Simulation summary

tetragonal CuGeHfSi [P4/nmm, tetragonal]
functional: r²SCAN
average volume per atom: 15.6 Å3/atom

monoclinic ordered In0.5GaAl0.5Se3 [C2/c, monoclinic], (110) surface plane, thickness t = 8.4 Å
functional: HSE12
electron affinity (EA): 4.08 eV

hexagonal Co3Ir [P-6m2, hexagonal], (11-20) surface plane, thickness t = 3.9 Å
functional: r²SCAN
density of states N(E) averaged over approximately E_F ± 0.2 eV: 0.950 states/eV per atom
spin polarisation in the vicinity of the Fermi level: -57.53 %
largest atomic spin magnetic moment: 2.179 Bohr magnetons

CdGeN2, (010)-oriented slab, ~14 Å thick, indexed on the ordered crystal's axes, outermost Cd replaced by Hg
functional: vdW-DF3-opt2
ionization potential (IP): 6.12 eV

orthorhombic I3Mo [Pmmn, orthorhombic], point defect Te_I (site 2 of 4), substituted fraction x = 1/24
functional: RS-DDH
remark: doubtful: the cell may not be fully relaxed
largest atomic spin magnetic moment: 2.295 Bohr magnetons

CaCo4Sn6, (001)-oriented slab, ~9 Å thick, indexed on the ordered crystal's axes, outermost Sn replaced by Ge
functional: r²SCAN
electron affinity (EA): 4.75 eV

orthorhombic Al2Fe3 [Fdd2, orthorhombic], (100) surface plane, thickness t = 8.6 Å
functional: HSE06
calculated band gap E_g: 0.00 eV

monoclinic SSeTeZn3 [Cc, monoclinic]
functional: AM05
calculated band gap E_g: 1.21 eV

TiNb2WAl12 [Cmm2], neutral Al vacancy (next to 8 Al, 3 Nb and 1 W), 48-atom cell
functional: LDA
density of states N(E) averaged over approximately E_F ± 0.4 eV: 0.291 states/eV per atom

hexagonal GaHf6P2 [P-62m, hexagonal], (10-10) surface plane, thickness t = 12.3 Å
functional: HSE06
work function Φ: 3.71 eV

NaMg2AlSe4 [I-42m]
functional: vdW-DF2
incompressibility: 39 GPa

rhombohedral Pb4S2Se3Sn [R-3m, rhombohedral]
functional: r²SCAN
remark: doubtful
m_e*: 0.14 m0

ScNiCu [I4mm], (110) surface, 6.8 Å film
functional: PBEsol
work function Φ: 3.72 eV

InAl3Sb4 [R3m], (11-20) surface, 4.4 Å film
functional: PBEsol
calculated direct gap E_g,dir: 1.419 eV

orthorhombic CoPTi [Pnma, orthorhombic], (001) surface plane, thickness t = 10.2 Å
functional: LDA
remark: doubtful: it includes the strain energy of another functional's geometry
surface energy σ: 3.19 J/m2

trigonal Sb4Te7Y [P-3m1, trigonal], point defect Bi_Sb (3-fold site), substituted fraction x = 1/12
functional: r²SCAN+rVV10
remark: doubtful: it includes the strain energy of another functional's geometry
ΔE_sub: -0.32 eV

tetragonal CdO4Rh2 [I41/amd, tetragonal], point defect Pt_Rh, substituted fraction x = 1/8
functional: PBEsol
ΔE_sub: 1.56 eV

Li2O [Fm-3m], Ni substituting for Li, 1 in 32
functional: HSE06
remark: doubtful
calculated max. energy gap near E_F: 2.248 eV
experiment: undoped Li2O (Fm-3m): band gap = 8.0 eV (single crystal)

cubic Al2BaLaO6 [Fm-3m, cubic], point defect V_O⁰, supercell of 40 atoms
functional: r²SCAN
mean outward NN displacement Δr around the defect: 0.178 angstrom
displacement d_max of the most displaced host atom: 0.178 angstrom

trigonal Hf3N4Sc2 [P-3m1, trigonal], point defect Pb_Hf (3-fold site), substituted fraction x = 1/12
functional: r²SCAN
a-axis lattice constant: 3.200 angstrom
cell parameter along the c axis: 13.11 angstrom
average of the 3 shortest interatomic distances from the doping site: 2.733 angstrom
ΔV/V (per-atom volumes): 1.138 %

alpha-Ga2O3, point defect Au_Ga, 6.25% Au doping
functional: LDA
net spin magnetic moment per cell: 2 Bohr magnetons
largest atomic spin magnetic moment: 0.850 Bohr magnetons

TiRuRhAl [F-43m], (110) surface, 10.6 Å film
functional: r²SCAN+rVV10
remark: doubtful: it includes the strain energy of another functional's geometry
surface energy σ: 2.95 J/m2

tetragonal AgAlRuTi [I-4m2, tetragonal]
functional: PBEsol
calculated band gap E_g: 0.00 eV

hexagonal ordered GaSb0.25P0.75 [P63mc, hexagonal]
functional: BEEF-vdW
alloy formation enthalpy from the P63mc parent compounds GaP and GaSb: 45.85 meV/atom